Compound, Space group, Theory, Result
C₁₇H₁₄CuN₃S, No. 2, r2SCAN+rVV10, modulus of rigidity (G) 6.9 GPa; Young's modulus 18.0 GPa; Poisson's coefficient ν 0.30; calculated density 1.69 g/cc; modulus of hydrostatic compression 13.0 GPa; elastic anisotropy index Aᵁ 1.8
RhFe₅, No. 65, r2SCAN meta-GGA, E_form -0.11 eV per atom